According to TASK, O interstitial near the amorphous Al2O3/amorphous InGa3Zn2O8 interface (distance to interface 1 = 2.4 Å, in a-Al2O3, local coordination 3 Al + 1 O at q = 0, 4 Al at q = -2) (remark: one site in one model; shallow levels aren't counted) has a stable charge state q at E_F = E_V (amorphous InGa3Zn2O8) of 0.00 e and a stable charge q with the Fermi energy at the amorphous InGa3Zn2O8 conduction-band edge of -2 e.